Simulation summary

formula  space group  functional  remark  formation energy referenced to the R3 phases of KLiTa2O6 and KLiNb2O6 [meV/atom]
KLiNbO6Ta  R3, no. 146  r²SCAN+rVV10  doubtful: it includes the strain energy of another functional's geometry  2.980